Calculated properties

Within MACE-MPA-0 (machine-learned potential), Nb₂O₅ (space group Pmmn) is found to have a formation energy of -2.74 eV per atom. In experiments on Nb2O5 (α, P2/m), the formation enthalpy is -1902 kJ/mol (298 K).

Pd₂Mn₃O₈ (space group R3̄m) was studied in PBE+U, where its formation energy equals -1.28 eV per atom.

Sc₃C₂F (space group P3̄m1) (P3m1 atomic arrangement with 17% mixed pairs) was studied in DFT-PBEsol, where its formation energy equals -1.05 eV per atom.

Within DFT (LDA), Na₂Mg₂CTe (space group Pmm2) (remark: doubtful: it includes the strain energy of another functional's geometry) is found to have a formation energy of 0.09 eV per atom.

ordered Co₂Si₀.₅Ge₀.₅ (space group P6̄m2) was studied in DFT-PBEsol, where its formation energy equals -0.31 eV per atom.

Within DFT-PBEsol, Zr₃Al₃C₅ (space group P6₃/mmc) is found to have a formation energy of -0.61 eV per atom.

Within DFT-PBEsol, Al₂NP (space group P3m1) is found to have a formation energy of -0.71 eV per atom.

Within DFT (r2SCAN), Hf3ZrO8 (space group Pmm2) (remark: doubtful: it includes the strain energy of another functional's geometry) is found to have a formation energy of -3.74 eV per atom.

MgGeN₂ (space group I4̄2d) was studied in DFT (LDA), where its formation energy equals -0.88 eV per atom.

ordered GaSe₀.₈₇₅S₀.₁₂₅ (space group Pm) was studied in PET-OMAD-S+D3(BJ) (machine-learned potential), where its formation energy equals -0.54 eV per atom.

Sr₂MgReSe₆ (space group Fm3̄m) was studied in DFT-PBE, where its formation energy equals -0.78 eV per atom.

Mg₄HfSnO₈ (space group C2/m) was studied in rVV10 (remark: doubtful: it includes the strain energy of another functional's geometry), where its formation energy equals -2.80 eV per atom.